Calculated properties

LaCu2O4 (I4_1/a); GAM; magnetization M: 0.12 μB/atom
WCr2PtC (P4/mmm), -0.5% isotropic strain within the (001) plane; DFT-PBEsol; magnetization M: 0.00 μB/atom
BaVO2H (P4/mmm); WC; magnetization M: 0.37 μB/atom
ErPtO2 (R-3m); DFT-PBEsol; magnetization M: 0.79 μB/atom